In the lab, NiSi2 (Fm-3m) shows a work function of 5.03 eV. The (111) surface of NiSi2 in Fm-3m (12.4 Å film) was studied in DFT-LDA, where its work function φ equals 4.7 eV.
Within PW91, the (11-20) surface of Ga2S3 in R-3c (6.2 Å film) is found to have a valence band maximum below the vacuum level of 6.2 eV.